DFT results

[r2SCAN+rVV10] wurtzite GaSb: formation energy = -0.2 eV per atom [experiment: GaSb (cubic, F-43m): formation enthalpy = -42 kJ/mol]
[r2SCAN] AlSF(100) surface in P42/mmc: surface energy = 0.8 J/m²
[r2SCAN] Hf6PdAu in Pm-3: net magnetic moment = 0.0 μB per atom
[r2SCAN] Zr6Ni16Si7 in Fm-3m: root-mean-square Fermi velocity = 1.81 10⁵ m/s, plasma frequency along a = 1.93 eV, plasma frequency along b = 1.93 eV, plasma frequency along c = 1.93 eV
[r2SCAN+rVV10] C17H23 in P-3: calculated band gap = 2.5 eV
[r2SCAN+rVV10] IrN3F3 in P212121: volume = 14 Å³ per atom
[r2SCAN] V8C7 in P4332: net magnetic moment = 0.0 μB per atom
[HSE06] NaSrLaWReO8(AsO4) in I-4: net magnetic moment = 0.0 μB per atom
[r2SCAN] Be3(PO4)2 in R3: hole self-trapping energy = 1.00 eV, depth of the self-trapped hole's level = 2.50 eV, depth of the level of a hole self-trapped on O = 2.50 eV
[NEVPT2] Mg2ZnTe3O12 in Pbcn: energy of Ni²⁺'s ³T2 band = 0.84 eV, energy of Ni²⁺'s ³T1(F) band = 1.48 eV, energy of Ni²⁺'s ³T1(P) band = 3.15 eV
[HSE06] Mg3AlTe4 in P2/m: calculated band gap = 2.3 eV
[r2SCAN+rVV10] CsRbSc2O4 in Pc: shear modulus = 19 GPa, Young's modulus = 50 GPa
[r2SCAN] ordered CaGa1.75Al0.25O4 in Pm: bulk modulus = 154 GPa
[r2SCAN+rVV10] CsCuTiTe3 in Cmcm: bulk modulus = 31 GPa
[r2SCAN] ordered Ta4Se0.5S0.5 in C2/m: formation energy = -0.3 eV per atom
[r2SCAN] Zr4TiC5 in C2/m: elongation of the equilibrium shape = 1.01, flatness of the equilibrium shape = 1, share of the equilibrium shape on its main form of face = 67 %, mean surface energy of the equilibrium shape = 1.68 J/m², formation energy of a 5 nm particle = -0.756 eV per atom, sphericity of the equilibrium shape = 0.81
[the study of adsorption in HSE06+D4 (starting from r2SCAN's structures)] NiCuZn2(111) surface in P4/mmm, slab: large: adsorption energy of H by HSE06+D4 = -0.47 eV, adsorption energy of CH3 by HSE06+D4 = 0.68 eV, adsorption energy of H less that of CH3 by HSE06+D4 = -1.15 eV
[r2SCAN] NaC6Sb3 in P-3m1: volume = 17 Å³ per atom
[r2SCAN] BaRh3O6 in Cmcm: bulk modulus = 105 GPa
[r2SCANh] BiAsO3 in P2/c: formation energy = -1.2 eV per atom
[r2SCAN+rVV10] ordered Cs0.5K1.5SiAs2 in Cm: formation energy = -0.6 eV per atom
[r2SCAN] Co23B6 in Fm-3m: net magnetic moment = 1.2 μB per atom
[PBEsol] Ba2Sc8Ir5Al3 in I4/mmm: volume = 21 Å³ per atom
[r2SCAN] ordered Mg0.25Cd0.75O in Cmmm: volume = 12 Å³ per atom
[a learned potential, harmonic, on a structure that the potential relaxed and DFT didn't] Ba11BiCu6W6O36 in P1, element: Bi: lowest optical phonon at Γ (negative if imaginary) by a learned potential = 42 cm⁻¹, highest phonon at Γ without the LO shift by a learned potential = 851 cm⁻¹, lowest phonon among the waves that double the cell (negative if imaginary) by a learned potential = 29 cm⁻¹, most imaginary phonon (negative, or 0 if there is none) by a learned potential = 0 cm⁻¹, top of the phonon spectrum by a learned potential = 975 cm⁻¹, mean phonon frequency by a learned potential = 306 cm⁻¹
[HSE06] Cd3WN4 in Pmn21: net magnetic moment = 0.0 μB per atom
[r2SCAN] V5W3Re10Al2(112) surface in I4/mmm: work function = 4.0 eV
[r2SCAN+rVV10] LiMg3InO5 in Cm: density = 4.67 g/cm³, energy above competing phases = 19 meV/atom, cohesive energy = 4.99 eV/atom
[r2SCAN+U] Ba2CoSbO6 in Amm2: largest atomic moment = 2.91 μB, magnetisation = 0.00 T, lead of parallel spins over the best other order = -21 meV per magnetic atom
[HSE06+D3] NaCa2NTe in Imma: calculated least direct gap = 1.29 eV, calculated band gap with spin-orbit coupling = 1.25 eV, density = 3.84 g/cm³, energy above competing phases = 23 meV/atom
[r2SCAN] Ti2W3N5 in Amm2: volume = 10 Å³ per atom
[r2SCAN] PdHf8Ge4Te8 in P3m1: shear modulus = 19 GPa, Young's modulus = 50 GPa